Simulation summary

Sr2Nb5O9 in P4/mmm, no. 123 by DFT-r2SCAN => mean Bader basin volume (Sr) 16.9 Å³, mean Bader basin volume (Nb) 11.8 Å³, mean Bader basin volume (O) 12.7 Å³
Ca3Ir2Al2 in Pbcm, no. 57 by DFT-r2SCAN => mean Bader basin volume (Ca) 14.8 Å³, mean Bader basin volume (Ir) 39.1 Å³, mean Bader basin volume (Al) 17.4 Å³
PtCrSnO6 in P42nm, no. 102 by DFT-r2SCAN => mean Bader basin volume (Pt) 12.2 Å³, mean Bader basin volume (Cr) 7.1 Å³, mean Bader basin volume (Sn) 9.7 Å³, mean Bader basin volume (O) 11.4 Å³
C10H18CdO9 in C2/c, no. 15 by r²SCAN+rVV10 => mean Bader basin volume (Cd) 14.6 Å³, mean Bader basin volume (H) 3.8 Å³, mean Bader basin volume (C) 9.1 Å³, mean Bader basin volume (O) 17.3 Å³
Ca4Ag3Ga in P4/mmm, no. 123 by DFT-r2SCAN => mean Bader basin volume (Ca) 15.0 Å³, mean Bader basin volume (Ag) 34.6 Å³, mean Bader basin volume (Ga) 34.8 Å³
Ba2LuCu3O7 in Pmmm, no. 47 by DFT-r2SCAN => mean Bader basin volume (Ba) 21.7 Å³, mean Bader basin volume (Lu) 11.4 Å³, mean Bader basin volume (Cu) 10.3 Å³, mean Bader basin volume (O) 12.0 Å³
Cs2PdBr3F in Amm2, no. 38 by r²SCAN+rVV10 => mean Bader basin volume (Cs) 36.3 Å³, mean Bader basin volume (Pd) 23.5 Å³, mean Bader basin volume (Br) 38.0 Å³, mean Bader basin volume (F) 15.9 Å³
Ba2PdAl3 in P63/mmc, no. 194 by DFT-r2SCAN => mean Bader basin volume (Ba) 27.3 Å³, mean Bader basin volume (Pd) 29.9 Å³, mean Bader basin volume (Al) 22.9 Å³
Pb2CrCl6 in P21/c by r²SCAN+U+rVV10 => mean Bader basin volume (Pb) 23.7 Å³, mean Bader basin volume (Cr) 12.4 Å³, mean Bader basin volume (Cl) 26.6 Å³
ScTiAl2 in P4/mmm, no. 123 by DFT-r2SCAN => mean Bader basin volume (Sc) 12.6 Å³, mean Bader basin volume (Ti) 13.2 Å³, mean Bader basin volume (Al) 22.3 Å³
Sr3ScTi2O9 in P-3m1 by DFT-r2SCAN => mean Bader basin volume (Sr) 16.2 Å³, mean Bader basin volume (Sc) 7.8 Å³, mean Bader basin volume (Ti) 6.6 Å³, mean Bader basin volume (O) 13.2 Å³
NaInP2O7 in P21/c by DFT-r2SCAN => mean Bader basin volume (Na) 9.4 Å³, mean Bader basin volume (In) 11.2 Å³, mean Bader basin volume (P) 2.8 Å³, mean Bader basin volume (O) 16.2 Å³